Calculated properties

TiNi12Sb3 (space group P4/mmm) was studied in DFT-HSE06, where its density of states within about 0.4 eV of the Fermi level equals 0.425 states/eV per atom, its shear modulus (Hill average) equals 69.23 GPa, its Young's modulus (Hill average) equals 185.5 GPa, its elastic constant C11 equals 276.0 GPa, its elastic constant C12 equals 141.9 GPa and its elastic constant C13 equals 160.3 GPa.

Within DFT-PBEsol, a (10-10)-oriented surface of Y3Ni2AuIn3 intermetallic (space group P-62m, No. 189) (19.5 Å film) is found to have a surface energy of 1.47 J/m2.